Simulation summary

| Compound | Space group | Method | Volume [Å³/atom] |
|---|---|---|---|
| K2Th2SnTe6 | C2/m, no. 12 | r2SCAN+rVV10 | 40 |